Crystal & Symmetry & Case & Theory & Remark & Result \\
\hline
gas-phase formation of SiHBr(CH₃)₂ and CH₄ from SiH(CH₃)₃ and HBr by protonolysis & - & - & transition-state theory with Eckart tunneling on r²SCAN-D4//ωB97X-D3(BJ) & the same calculation in ωB97M-V missed its lab check on rates & log10 k_HPL at 100 °C (k in cm³/molecule/s) -30.6; log10 k_HPL at 200 °C (k in cm³/molecule/s) -26.9; log10 k_HPL at 300 °C (k in cm³/molecule/s) -24.4; log10 k_HPL at 400 °C (k in cm³/molecule/s) -22.7 \\
amorphous oxide with a metal composition of In:Ga:Zn = 2:3:1 & - & O atom (bonded to 3 In and 1 Ga at 2.13 to 2.16 Å), melt-quench model no. 6, without defects & HSE06 on r²SCAN geometries & such values missed their lab check; a learned potential made the glass & nuclear quadrupole coupling constant C_Q of ¹⁷O 2.40 MHz \\
B-doped silica glass with B/Si = 4/15 (simulated as Si₃₀B₈O₇₂) & - & one H2O molecule, at one cell's bottleneck, in a ring of 8 Si, 2 B and 10 O atoms, centred 2.24 Å from the nearest atom of the undisturbed glass, closest contact H to O 2.07 Å & transition-state theory on r²SCAN+rVV10 & not checked against measurements; the glass is a bond-switching model; uncertain by an order of magnitude or more; a real film may be far more permeable & decimal logarithm of the permeability P (mol m⁻¹ s⁻¹ Pa⁻¹) of that simulation cell in the dilute-gas limit at 200 °C -13.5; decimal logarithm of the permeability P (mol m⁻¹ s⁻¹ Pa⁻¹) of that simulation cell in the dilute-gas limit at 400 °C -13.7; decimal logarithm of the permeability P (mol m⁻¹ s⁻¹ Pa⁻¹) of that simulation cell in the dilute-gas limit at 900 °C -13.8 \\
m-hafnium dioxide & - & Nb-N pair (Nb_{Hf}–N_{O}), charge state 0, at the O site coordinated by 4 Hf at 2.14–2.25 Å & DFT-r2SCAN & such values missed their lab check, which had only other elements; the frozen core may make Hf's shifts 10 to 20% too large & initial-state contribution to the Hf 4f XPS binding-energy shift from the pristine crystal, averaged over 2 atoms 2.7 Å from the defect centre -0.16 eV; ΔEB(Hf 4f) w.r.t. perfect bulk (initial-state approx., 1 atom, 3.0 Å from defect center) -0.08 eV; ΔEB(Hf 4f) w.r.t. perfect bulk (initial-state approx., 1 atom, 4.6 Å from defect center) 0.12 eV \\
low-cristobalite SiO₂(101) (single-silanol coverage: 4.9 nm⁻²) & - & band of the O-H stretch of weakly hydrogen-bonded OH bonded to Si (the higher in wavenumber of 2 such; 2 modes per cell) at the reacting site after the step O-MoOCl3* + H → O-MoOCl2* + HCl (earlier: MoOCl4 binds at O-H and loses Cl as HCl), cell area 1.6 nm² & r²SCAN+rVV10 & such values missed their lab check in r2SCAN+rVV10; the product may have lower forms; rough for a hydrogen-bonded group & anharmonic wavenumber estimated from a Morse potential 3563 cm^-1 \\
monoclinic ZrO2 & P21/c & La on Zr's site next to Ta on Zr's site, charge +1, spin 1/2, about C1 symmetry, nucleus: Zr with 7 O at 2.01 to 2.38 Å, 2.22 Å from the atom with the most spin & r²SCAN on HSE06 geometries & hardly checked against measurements for such a metal; a lower, rearranged state exists; the isotropic part is numerically unsure by about 3 MHz; the isotropic part lacks core polarization; in a test radical the isotropic part was over 25% off the all-electron value & a_iso(⁹¹Zr) 3.34 MHz \\
amorphous CaMgSi2O6 & - & one H2 molecule, at one cell's bottleneck, in a ring of 2 Ca, 1 Mg, 4 Si and 7 O atoms, centred 1.47 Å from the nearest atom of the undisturbed glass, closest contact H to O 1.75 Å & r²SCAN+rVV10 & not checked against measurements; a learned potential made the glass; bonds of the glass change & permeation barrier (highest point on the lowest-barrier path through the glass, relative to the free gas) 0.95 eV; diffusion barrier (highest point on the lowest-barrier path through the glass, relative to the lowest-energy site) 1.15 eV; ΔE_ZPE for the barrier to permeation 0.18 eV \\
a-Si:H with 10 at.% H (H₁₂Si₁₀₈ model) & - & reaction Si-Si + CH3OH → Si-OCH3 + H-Si of one molecule with one Si-Si bond, selected typical bond: 2.36 Å, target Si coordination: 4 Si, leaving Si coordination: 4 Si, angles to the bond at the leaving atom: 88°, 102°, 111° & transition-state theory on r²SCAN+rVV10 & not checked against measurements; a learned potential made the glass; some cells of the glass have a lower form; the highest of 3 saddles; no tunnelling or back reaction & decadic logarithm of the rate in s⁻¹, normalised per bond, with the dissolved molecules in equilibrium with 1 bar of gas at 400 °C -17.9; decadic logarithm of the rate in s⁻¹, normalised per bond, with the dissolved molecules in equilibrium with 1 bar of gas at 900 °C -8.4 \\
Ta(110) with no preadsorbed species & - & band of the C-C stretch of CH bonded to two C and Ru (the lower in wavenumber of 2 such; one mode per cell) at the reacting site after the step RuCp2 → Ru(C5H5)* + C5H5*, cell area 1.2 nm² & r²SCAN+rVV10 & the product may have lower forms & mean bond distance of the stretching bonds 1.423 Å; interatomic force constant along the bond axis, from the Cartesian Hessian 27.8 eV/Å² \\
the gas-phase dissociative electron attachment e⁻ + SbCl2(NEt2) → SbCl2 + NEt2⁻ & - & - & r²SCAN-D4//ωB97X-D3(BJ) & not checked against measurements & minimum energy thermochemically required for the reaction at 0 K 1.55 eV \\
α-aluminium oxide & R3̄c, rhombohedral & interstitial Rh atom, charge +2, spin 1/2, about Ci symmetry, nucleus: Al with 6 O at 1.80 to 2.09 Å and 1 Rh at 2.27 Å, 2.27 Å from the atom with the most spin, mean of 2 alike & DD-PBE0 on HSE06 geometries & the isotropic part lacks core polarization & ²⁷Al isotropic hyperfine coupling constant -11.7 MHz; axial part b of the aluminum-27 hyperfine interaction (A∥ = A_iso + 2b) 0.81 MHz \\
vacuum-separated ZrO₂ (1̄11) slab containing 6 cation layers and constructed from the monoclinic structure (space group P21/c) & - & clean film with 2 Sm on the Zr sublattice and 1 O vacancy per cell (A = 44 Å²), Sm in the cation layer nearest the vacuum & one-shot HSE06 on r²SCAN+rVV10 orbitals and geometries & not checked against measurements & solution energy of Sm taking up bixbyite Sm₂O₃ and giving off monoclinic ZrO₂ -0.423 eV per Sm \\
elementary step SiH₃CH₃* → SiH₂CH₃* + H* on the F-precovered (5.1 per nm²) Si-terminated PtSi(011) surface, axes b < a < c & - & surface cell area 1.58 nm² & rev-vdW-DF2 & this method missed its lab check on clean surfaces' barriers; it may split as it lands & Ea from the adsorbed reactant 0.37 eV \\
Si-Si bond cleavage in SiF₃-SiH₂OH (a cluster model of silicon) by F⁻ in aqueous solution & - & microsolvated by 3 extra waters, 1 mol/L etchant, associative route & ωB97M-V/C-PCM//B3LYP-D4 & this method missed its lab check & ΔG(separated reactants → product complex) at 25 °C -168.2 kJ mol⁻¹ \\
bond-breaking step CH₃CH(CH₃)OH* → CH₃CH(CH₃)O* + hydrogen adatom on molybdenum (110) with a preadsorbed CH₂CHCHCH₂ density of 1.8 nm⁻² & - & surface cell area 1.12 nm² & rev-vdW-DF2 & this method missed its lab check on clean surfaces' barriers; the layer has a lower arrangement that the search missed; any barrier to entering the layer is left out & apparent activation barrier, referenced to the gas-phase reactant -0.51 eV \\
Ge cluster model GeH₂(OH)-GeH₃ undergoing Ge-Ge oxidation by ClO⁻ in water & - & extra explicit H2O: 3, etchant: 1 mol/L, reaction type: multistep oxidation & LC-ωPBE-D3(BJ)/SMD//B3LYP-D4 & this method missed its lab check & Gibbs free energy of the reactant complex relative to the separated reactants at 25 °C 25.0 kJ mol⁻¹; Gibbs free energy of the intermediate (adduct) relative to the separated reactants at 25 °C 40.6 kJ mol⁻¹; Gibbs energy of the second transition state relative to the separated reactants (Ge-O forms, Ge-Ge breaks and O-Cl breaks, 25 °C) 123.3 kJ/mol; ΔG(separated reactants → product complex) at 25 °C -331.3 kJ mol⁻¹ \\
aqueous cleavage of the Si-Ge bond of Si(OH)-Ge at a corner of a ten-atom cage cut from silicon and capped with H, as on a (111) face, with Si elsewhere (a cluster model of SiGe) by water & - & extra explicit H2O: 3, medium: pure water, mechanism: direct with no adduct & PBE0-D3(BJ)/SMD//B3LYP-D4 & this method missed its lab check; the change with temperature is unreliable; ωB97M-V's barriers for Ge and SiGe are far above those from measured etch rates & decadic logarithm of the Eyring–Polanyi rate per bond in s⁻¹ at 80 °C in neat water 0.1; decadic logarithm of the Eyring–Polanyi rate per bond in s⁻¹ at 160 °C in neat water 0.9 \\
In₂O₃ in the amorphous phase & - & In atom (bonded to 6 O at 2.09 to 2.39 Å), melt-quench model no. 5, without defects & HSE06 on r²SCAN geometries & such values missed their lab check, which had only other elements; a learned potential made the glass & ¹¹⁵In quadrupolar coupling constant C_Q -201 MHz \\
non-crystalline In-Ga oxide of metal composition In:Ga = 2:1 & - & O atom (bonded to 2 In and 1 Ga; 3.98 Å from the defect) at an O vacancy holding one H (charge +1; as H on metal; the missing O was bonded to 4 In; nearest metals In at 2.2 Å, In at 2.2 Å, In at 2.4 Å, In at 2.6 Å and In at 3.6 Å) & DFT-r2SCAN & such values missed their lab check; a learned potential made the glass; the sign means little, as η is near 1 & nuclear quadrupole coupling constant C_Q of ¹⁷O -3.99 MHz; electric-field-gradient (EFG) asymmetry η 0.98 \\
RP-structured Ba₄Ti₃O₁₀ & - & biaxially strained (001) film (-2%), Fmm2 phase & DFT-PBEsol & not checked against measurements & frequency of the lowest optical mode at Γ in the 34-atom cell without LO-TO splitting 43 cm^-1; ω_max(Γ) (optical modes, 34-atom cell, no LO-TO splitting) 769 cm^-1 \\
shorted FeCAP made of (001)-oriented Pca21 Hf₀.₅Zr₀.₅O₂ and W(110) electrodes & - & 8 cation planes thick, ordered alloy, bcc W strained to fit the film, abrupt single-domain model, polarization counted from cubic fluorite, with V in place of all the outermost cations and 1/2 O added for each outermost cation at its top interface, at the bottom electrode & r²SCAN+rVV10 & this method missed its lab check; sensitive to spin; includes any change in the interface's bonding & ΔφBn on switching P from pointing toward the electrode to pointing away from it -0.40 eV; λ_eff of the electrode/film interface -0.030 Å \\
diamond cubic silicon & Fd3̄m, cubic & complex of an interstitial vanadium atom and Au at a substitutional site, charge +1, spin 1/2, about C2v symmetry, nucleus: Si with 3 Si at 2.35 to 2.39 Å, 1 V at 2.43 Å and 1 Au at 2.46 Å, 2.43 Å from the atom with the most spin, mean of 2 alike & r²SCAN on HSE06 geometries & the ground state is unsure; may be spin-contaminated; the isotropic part lacks core polarization & isotropic part of the ²⁹Si hyperfine tensor 79.2 MHz; anisotropic part b of the silicon-29 hyperfine interaction (where A∥ = a + 2b) 13.5 MHz \\
amorphous GeS2 & - & reaction S-S + HBr → S-Br + H-S of one molecule with one S-S bond, at one 2.06 Å bond picked as typical, with the attacked S bonded to 1 S and 1 Ge, and the leaving S to 1 S and 1 Ge at an angle of 102° to the bond & r²SCAN+rVV10 & a learned potential made the glass & calculated HOMO–LUMO gap at Γ of the initial molecule-free cell 1.48 eV; calculated supercell band gap at Γ with the unreacted molecule nearby 1.50 eV; calculated zone-center band gap of the reacted supercell 1.58 eV \\
bare Ir(111) facet & - & reaction OMe* → O* + CH3* (ligand's decomposition on a metal; following MeOH → OMe* + H), 1.02 nm² surface cell & r²SCAN+rVV10 & not checked against measurements & ΔE_rxn -0.28 eV; ΔE to the best-site product found -0.56 eV \\
4H-silicon carbide & P6₃mc, hexagonal & Mg-B pair (Mg_{Si}–B_{C}), 4H polytype, charge 0, spin 1/2, on the hexagonal site of Si and the quasi-cubic site of C, about C1 symmetry, nucleus: C with 3 Si at 1.86 Å and 1 Mg at 2.15 Å, with the most spin & DFT-HSE06 & this charge is never the stable one & ¹³C Fermi contact term a 42.1 MHz; anisotropic ¹³C HFC A_aniso (A∥ = A_iso + 2A_aniso) 45.9 MHz; Voronoi spin population of the atom 0.480 electrons; site-projected net spin of s character (PAW sphere) 0.015 electrons; net p-electron spin within the atom's projector augmented-wave sphere 0.259 electrons \\
CuAu-I ordered InGaAs2 & P-4m2 & Be on Ga's site next to Si on In's site, In and Ga in alternate (001) planes (the real alloy is mostly random), charge 0, C1 symmetry, local vibrational mode: the highest of 6 & DFT-r2SCAN & - & vibrational frequency in the harmonic approximation 452 cm^-1; harmonic vibrational frequency (64-site supercell, single k-point) 462 cm^-1 \\
hexagonal Ti (titanium) & P6₃/mmc, hexagonal & freestanding nanowire (growth direction [0001], diameter 0.79 nm), 13 atoms/cell & DFT-r2SCAN & partly reconstructed from the ideal cut; a lower magnetic state may have been missed; magnetic here, unlike the bulk, perhaps spuriously & largest local magnetic moment on any atom 1.50 Bohr magnetons; lowest site magnetic moment (largest moment taken as positive) -1.10 Bohr magnetons; sum of local magnetic moments per 13-atom cell 0.58 Bohr magnetons \\
Ga₂O₃ in the amorphous phase & - & Ga atom (bonded to 4 O; 1.45 Å from the defect) at an O vacancy (charge +2; the missing O was bonded to 3 Ga; nearest metals Ga at 1.4 Å, Ga at 2.0 Å, Ga at 2.3 Å, Ga at 2.7 Å and Ga at 3.3 Å) & HSE06 on r²SCAN geometries & such values missed their lab check; a learned potential made the glass & ⁷¹Ga quadrupolar coupling constant C_Q -16.9 MHz \\
aqueous cleavage of the Si-O bond of Si(OH)3-OPO(OH)2 (a cluster model of phosphosilicate glass) by HF with HCl & - & 3 extra explicit H2O, [preassociated etchant] = 1 M, associative mechanism & r²SCAN-D4/SMD//B3LYP-D4 & this method missed its lab check & Gibbs free energy of the reactant complex relative to the separated reactants at 25 °C -19.8 kJ mol⁻¹; first transition-state free energy with respect to infinitely separated reactants (silicon–fluorine bond formation and hydrogen transfer, 25 °C) 19.3 kJ mol⁻¹; Gibbs free energy of the intermediate (adduct) relative to the separated reactants at 25 °C -28.6 kJ mol⁻¹; G_rel(TS2) at 25 °C (Si–O bond rupture, isolated reactants = 0) -10.1 kJ mol⁻¹; ΔG(separated reactants → product complex) at 25 °C -37.7 kJ mol⁻¹ \\
B in place of one Ti atom 2.2 Å below the TiN(100) surface & - & B relaxes off the site & rev-vdW-DF2 & run without spin, though it may be magnetic & nearest-neighbor B–Ti distance 2.36 Å \\
reaction TiCp2* → Ti(Cp)* + (Cp)* on Si-terminated TiSi(210) (axes b < c < a) & - & - & harmonic transition-state theory on RPBE//rev-vdW-DF2 & the surface itself rearranges; DFT didn't follow the whole path & log10 kf(200 °C) in s⁻¹ 7.7; log10 kf(300 °C) in s⁻¹ 8.7; log10 kf(400 °C) in s⁻¹ 9.4 \\
zinc-blende InP & F-43m & Si on In's site next to a vacancy of P, charge +1, spin 1/2, about Cs symmetry, nucleus: In with 3 P at 2.59 to 2.67 Å and 1 In at 3.22 Å, 4.13 Å from the atom with the most spin, mean of 2 alike & DFT-HSE06 & the isotropic part lacks core polarization & principal ¹¹⁵In hyperfine coupling constant of smallest magnitude 218 MHz; ¹¹⁵In A-tensor principal component (middle in magnitude) 224 MHz; ¹¹⁵In hyperfine A-tensor eigenvalue with the largest absolute value 243 MHz \\